Simulation summary

We ran LAK on r2SCAN geometries on an In atom (bonded to 6 O; 3.74 Å from the defect) at an O vacancy holding one H (charge +1; as H on metal; the missing O was bonded to 3 In; nearest metals In at 2.0 Å, In at 2.3 Å, In at 2.3 Å, Zn at 3.0 Å and In at 3.4 Å) in amorphous In-Zn oxide (In:Zn = 5:1) (remark: such values missed their lab check, which had only other elements; a learned potential made the glass) and found that its indium-115 quadrupolar coupling C_Q is 210 MHz.

We ran HSE06 on r2SCAN geometries on an In atom (with a share of the trapped electrons; neighbours O at 2.11, 2.12, 2.21, 2.48 and 2.48 Å; nearest metal In at 3.02 Å; 4.49 Å from the defect) at an O vacancy holding one H (charge -1; as H on metal; the missing O was bonded to 2 In, 1 Ga and 1 Zn; nearest metals Zn at 1.8 Å, Ga at 2.0 Å, In at 2.2 Å, In at 2.6 Å and In at 3.3 Å) in amorphous oxide with a metal composition of In:Ga:Zn = 3:2:1 (remark: such values missed their lab check, which had only other elements; a learned potential made the glass; it may ionize in a larger cell; metals trap two of the electrons, and in HSE06 such forms are almost never as stable as charge +1; includes a lasting rearrangement of the glass; the sign means little, as η is near 1) and found that its indium-115 quadrupolar coupling C_Q is -194 MHz and its electric field gradient asymmetry parameter is 0.95.

We ran HSE06 on r2SCAN geometries on an In atom (bonded to 4 O; 3.48 Å from the defect) at an O vacancy holding two H (charge +2; as one H on metal and a hydroxyl; the missing O was bonded to 4 In; nearest metals In at 1.9 Å, In at 2.4 Å, In at 2.5 Å, In at 2.9 Å and Zn at 3.5 Å) in amorphous In-Zn mixed oxide with a molar In-to-Zn ratio of 2:1 (remark: such values missed their lab check, which had only other elements; a learned potential made the glass) and found that its indium-115 quadrupolar coupling C_Q is 384 MHz.

When an In atom (bonded to 6 O at 2.10 to 2.36 Å) (the 2nd highest in coupling of 3 such) in amorphous In-Ga mixed oxide with a molar In-to-Ga ratio of 3:1 (defect-free quenched configuration #8) is calculated with LAK on r2SCAN geometries (remark: such values missed their lab check, which had only other elements; a learned potential made the glass), the indium-115 quadrupolar coupling C_Q is -178 MHz.